Simulation summary

N5Nb8 (space group P4/mmm) | DFT (LDA) | DOS within ~0.4 eV of E_F 0.562 states/eV per atom
N2VW (space group C2/c) | PET-OMat-S (machine-learned potential) | formation enthalpy -0.7 eV/atom